Calculated properties

| formula | system | theory | remark | result |
|---|---|---|---|---|
| the reaction CH2N* → CH2* + N* on Ru/Si-terminated CsCl-type RuSi(110) | - | rev-vdW-DF2 | not checked against measurements | reaction energy relative to isolated adsorbed species, without coadsorbate interactions 0.97 eV |
| hydroxylated α-Al2O3(0001), with 15.3 bridging OH per nm² | surface O atom (bonded to H and 2 Al, and to Zr of the adsorbate; donating an H bond to O; 0.1 Å above the adsorbate-free surface's top heavy atom; one of 2 alike) beside the adsorbed product of the step O-H* + Zr(NMe2)4 → O-Zr(NMe2)3* + HNMe2, coverage 0.73 per nm² | PBEsol ΔSCF on r2SCAN+rVV10 geometries | its lab check passed, but had no case like this; the product may have lower forms | O 1s XPS peak position on a binding-energy scale zeroed at the adsorbate-free surface's vacuum level and calibrated with one measured line 535.74 eV; XPS chemical shift of O 1s from the substrate component 1.40 eV |
| gas-phase reaction SnCl4(NH2Me) → SnCl4 + MeNH2 | - | PBE0-D3(BJ) | not checked against measurements | BDE at 298 K 78.4 kJ mol⁻¹; entropy change of the reaction at 298 K and 1 bar 151 J/(mol K) |
| Si3N4(0001) (β phase, NH2: 6.0 nm⁻², NH: 6.0 nm⁻²) | C atom (in C6H15O3Si; bonded to 3 H and C; one of 3 alike) of the adsorbed product of the step N-H* + Si(OEt)4 → N-Si(OEt)3* + EtOH, coverage = 0.67/nm2 | r2SCAN ΔSCF on r2SCAN+rVV10 geometries | not checked against measurements; the product may have lower forms | core-level C 1s binding-energy shift (relative to C bonded to 3 H and C in gaseous Si(OEt)4) -1.10 eV; initial-state part of the C 1s shift (relative to C bonded to 3 H and C in gaseous Si(OEt)4) -0.18 eV; final-state (screening) part of the C 1s shift (relative to C bonded to 3 H and C in gaseous Si(OEt)4) -0.92 eV |